First-principles data

| Crystal | Functional | Remark | Result |
|---|---|---|---|
| amorphous 59.6SiO2–34CaO–6.4Al2O3 (mol%) | r2SCAN+rVV10 | a learned potential made the glass | density ρ 2.664 g/cm^3; tensile modulus 71.1 GPa; mean number of nearest neighbours around a cation 4.70; bond length averaged over all bonds 1.970 Å; formation energy per atom (E_form) -3.15 eV per atom |
| amorphous 52.8HfO2–22.7Al2O3–24.5ZrO2 (mol%) | r2SCAN+rVV10 | a learned potential made the glass | density ρ 6.644 g/cm^3; tensile modulus 150 GPa; mean number of nearest neighbours around a cation 5.80; bond length averaged over all bonds 2.024 Å; formation energy per atom (E_form) -3.53 eV per atom |
| amorphous Zn80In20 oxide | r2SCAN with HSE06's shift | a learned potential made the glass | n at 633 nm 2.147 |
| amorphous Ge50In16S21Te13 | r2SCAN with HSE06's shift | a learned potential made the glass; this method failed a lab check: Tauc gap, between like materials | calculated E_g (Tauc) 0.346 eV |
| amorphous Hf63Al37 oxynitride with 47% N | r²SCAN | a learned potential made the glass | ε_s 18.7 |
| amorphous Sb40Se32S28 | r²SCAN | a learned potential made the glass | ε_s 25.8 |
| amorphous Si45N30H25 (ρ = 2.407 g/cm³) | r²SCAN | a learned potential made the glass | ε_s 9.18 |
| amorphous Sb32As21Te47 | r2SCAN+rVV10 | a learned potential made the glass | density ρ 5.810 g/cm^3; tensile modulus 24.4 GPa; mean coordination number 2.71; bond length averaged over all bonds 2.803 Å; formation energy per atom (E_form) 0.0487 eV per atom |
| amorphous 54Nb2O5–46La2O3 (mol%) | r2SCAN+rVV10 | a learned potential made the glass | density ρ 5.396 g/cm^3; tensile modulus 72.8 GPa; mean number of nearest neighbours around a cation 6.53; bond length averaged over all bonds 2.253 Å; formation energy per atom (E_form) -3.31 eV per atom |
| amorphous 56Al2O3–44Nb2O5 (mol%) | r2SCAN+rVV10 | a learned potential made the glass | density ρ 3.985 g/cm^3; tensile modulus 111 GPa; mean number of nearest neighbours around a cation 5.09; bond length averaged over all bonds 1.893 Å; formation energy per atom (E_form) -3.02 eV per atom |
| amorphous In76Sn24 oxide | r²SCAN | a learned potential made the glass | ε_s 16.0 |
| amorphous 83SiO2–17B2O3 (mol%) | r2SCAN+rVV10 | a learned potential made the glass | density ρ 2.101 g/cm^3; tensile modulus 53.5 GPa; mean number of nearest neighbours around a cation 3.70; bond length averaged over all bonds 1.561 Å; formation energy per atom (E_form) -2.86 eV per atom |
| amorphous Ge20Te80 | r2SCAN+rVV10 | a learned potential made the glass | tensile modulus 19.1 GPa; mean coordination number 2.53; bond length averaged over all bonds 2.721 Å; formation energy per atom (E_form) 0.0788 eV per atom |
| amorphous Al40Zr38Hf22 oxide | r2SCAN with HSE06's shift | a learned potential made the glass | calculated E_g (Tauc) 5.38 eV; n at 633 nm 1.985 |
| amorphous Si61La23Al16 oxynitride with 41% N | r²SCAN | a learned potential made the glass | ε_s 11.3 |
| amorphous Sn77Zn23 oxide | r2SCAN with HSE06's shift | a learned potential made the glass | n at 633 nm 2.080 |